First-principles data

the reaction Al(N(CH3)2)I* → Al(N(CH3)2)* + I* on Al/Cu-terminated θ-CuAl2(101); harmonic transition-state theory on RPBE//rev-vdW-DF2 (remark: the surface itself rearranges); log10(kf/s⁻¹) at 200 °C 9.0; log10(kf/s⁻¹) at 300 °C 9.6; log10(kf/s⁻¹) at 400 °C 10.0; lg(k_rev/s⁻¹) at 300 °C, site-normalised, unit coverages 9.9
4H-SiC (P63mc), B on Si's site next to Mg on Si's site, on the quasi-cubic site of Si and the quasi-cubic site of Si, net spin 2 μB at charge -1 and 1 μB at charge -2; r²SCAN (remark: the spin is unsure; this method missed its lab check); (1−/2−) level relative to the valence band maximum 0.78 eV; (1−/2−) level's depth below the conduction band minimum 1.83 eV
reaction of HF with SiH2(GeH3)–OH (model compound for SiGe) that cleaves the Si–O linkage in aqueous solution, 3 further explicit waters, etchant at 1 mol/L, associative path; ωB97M-V/SMD//B3LYP-D4 (remark: this method missed its lab check; the change with temperature is unreliable); Δ‡G at 80 °C (greatest increase from the reactants or any preceding local minimum) 68.0 kJ/mol; log10 of the per-bond transition state theory rate in s⁻¹ at 80 °C in 1 M etchant 2.8
dissociation of adsorbed Al(CH3)2 into adsorbed Al(CH3) and CH3 on mixed Al/Rh-terminated RhAl(110) precovered with 9.9 aluminum atoms per nm², 1.01 nm² cell; rev-vdW-DF2 (remark: the saddle is mainly another motion than the bond's breaking); Al-C separation at the saddle point for the dissociating bond 2.05 angstrom; TS imaginary mode frequency with a frozen slab (absolute value) 54 cm^-1; total net Bader charge of the adsorbed species in the TS geometry 0.32 e; ZPE correction to the forward barrier -0.02 eV
bare Cu(100), surface Cu atom (bonded to 8 Cu, and to N of the adsorbate; 0.2 Å above the adsorbate-free surface's top heavy atom; one of 3 alike) beside reacted Sn(NMe2)4 (split into C6H18N3Sn (on Cu) and C2H6N (on Cu)), coverage 0.99 per nm²; r²SCAN on r²SCAN+rVV10 geometries (remark: other products may be lower); net Bader charge of the copper atom in the ground state 0.19 e; Bader charge on core-ionised Cu, counting the hole's positive charge 0.69 e
low-density a-InGaZnO4 (ρ = 5.53 g/cm³), O atom (bonded to 2 Ga and 1 Zn; 3.50 Å from the defect) at an O vacancy holding two H (charge 0; as two H on metals; the missing O was bonded to 3 In and 1 Ga; nearest metals Ga at 1.9 Å, In at 2.3 Å, In at 2.4 Å, In at 2.8 Å and Zn at 3.3 Å); r²SCAN (remark: such values missed their lab check; a learned potential made the glass; includes a lasting rearrangement of the glass); ¹⁷O QCC (C_Q) 4.87 MHz; η (EFG) 0.44
isolated Ru atom on Ir(111) precovered with 1/4 monolayer of O; RPBE (remark: not checked against measurements; the adatom is metastable, as it's lower once it enters or rearranges the surface; it may sink or react before it hops; the added element's arrangement is assumed); hopping diffusion barrier E_hop along the lowest-barrier direction 1.548 eV
wurtzite ZnO, phosphorus interstitial; r²SCAN with HSE06 band edges (remark: a lower state may be missing; an unsure finite-size correction; the host's gap may be too narrow; the guest may have taken a host atom's site); (4+/1+) level relative to the valence band maximum 2.06 eV; (4+/1+) level's depth below the conduction band minimum 0.48 eV
TiAl (P4/mmm, tetragonal), freestanding (111) thin film (t = 3.01 nm), indices of the four-atom cell, 13 atomic layers, 300 K, current along [11-2]; PBEsol on rescaled r²SCAN geometries (remark: not checked against measurements; functionals differ widely on its moments); width-normalized ballistic conductance 19.3 G₀/nm; area-specific ballistic conductance G_bal/A 0.500 ×10¹⁵ S/m²; ballistic conductance per unit area relative to bulk 0.595; bulk-normalized conductivity (CRTA, same τ as bulk) 0.367; G↑/(G↑ + G↓) in the ballistic limit (↑ = majority spin) 52 %
interstitial O near the a-ZrO2/a-Al2O3 interface, 0.9 Å into the amorphous Al2O3 from interface 1, bonded to 2 Al + 1 Zr at charge +2, bonded to 3 Al at charge -2; HSE06 (remark: one site in one model; a metastable level; the defect moves or rebonds away from this site; not converged with the cell's size; this method missed its lab check; includes rebonding); Franck–Condon (vertical) transition level from charge +1 to 0, above Ev of a-ZrO2 2.67 eV; relaxation energy after the vertical transition from charge +1 to 0 1.69 eV; mass-weighted structural difference between the equilibrium geometries in charge states +1 and 0 4.2 amu^½ Å
Ru(0001), with a quarter layer of O in hcp hollows (2×2), band of the umbrella of CH3 bonded to three Ru (one mode per cell) at the reacting site after the step AlMe3 → AlMe2* + Me*, 1.0 nm² cell; rev-vdW-DF2 (remark: not checked against measurements; the product may have lower forms); infrared intensity I⊥ (per cell, field perpendicular to the surface plane) 6.5 km/mol
Re (P63/mmc, hexagonal), carbon interstitial, under 1 bar each of CH4 and H2, if no compound forms; RPBE on rescaled r²SCAN geometries (remark: the same calculation in r2SCAN missed its lab check on heats of solution; beyond the dilute limit, so only a formal value); base-10 logarithm of the solid solubility of carbon at 800 °C in atoms per matrix atom -0.7
heavily sulfur-doped GaP (F-43m, 1.5×10²¹ dopant atoms/cm³ on 6.25% of the phosphorus sites), periodic array of neutral dopants, at the undoped r2SCAN lattice, no spin-orbit coupling; r²SCAN (remark: the same calculation in HSE06 missed its lab check); m*e,opt of the undoped host in the RBA at matched carrier density 0.402 m₀; bare plasma frequency ωp of the pristine host under rigid-band n-type doping to the same carrier density 2.30 eV
a-GaZnO (Ga:Zn = 1:1), O atom (bonded to 2 Ga and 1 Zn; 2.67 Å from the defect) at an O vacancy (charge +2; the missing O was bonded to 1 Ga and 2 Zn; nearest metals Ga at 2.3 Å, Zn at 2.4 Å, Zn at 2.9 Å, Ga at 2.9 Å and Ga at 3.1 Å); r²SCAN (remark: such values missed their lab check; a learned potential made the glass); ¹⁷O QCC (C_Q) 6.90 MHz; η (EFG) 0.47
bare Si0.5Ge0.5(100), with buckled dimers (p(2×2)), surface Si atom (bonded to Si and 2 Ge, and to N of the adsorbate; 0.5 Å below the adsorbate-free surface's top heavy atom) beside intact adsorbed trisilylamine, coverage 0.82 per nm²; r²SCAN ΔSCF on r²SCAN+rVV10 geometries (remark: its lab check passed, but had no case like this; one random arrangement of the alloy; at best metastable, as a reacted form is lower); Si 2p3/2 BE (vs. E_vac of the adsorbate-free surface, one-point calibration to experiment) 104.97 eV; Si 2p3/2 BE shift from the substrate signal 0.76 eV; initial-state Si 2p3/2 chemical shift referenced to the substrate signal 0.66 eV; final-state contribution to the Si 2p3/2 core-level shift relative to the substrate peak 0.10 eV
amorphous In-Ga-Zn oxide (In:Ga:Zn = 2:1:3), O atom (of a hydroxyl; neighbours Zn at 2.05 Å (which has 4 O), Zn at 2.13 Å (4 O), In at 2.29 Å (6 O); H at 0.967 Å; 0.97 Å from the defect) at interstitial H (charge -1; as a hydroxyl; nearest metals Zn at 2.5 Å, Zn at 2.6 Å, In at 2.8 Å, Ga at 3.0 Å and In at 3.2 Å); r²SCAN (remark: such values missed their lab check; a learned potential made the glass; it may ionize in a larger cell; metals trap two of the electrons, and in HSE06 such forms are almost never as stable as charge +1; includes a lasting rearrangement of the glass); ¹⁷O QCC (C_Q) -6.64 MHz; η (EFG) 0.26